PET-OMAD-S (machine-learned potential) run on HfSc3N4 (space group Pm-3m, #221) finished: frequency of the lowest Γ-point optical mode (negative values denote imaginary frequencies) = 198.4 cm^-1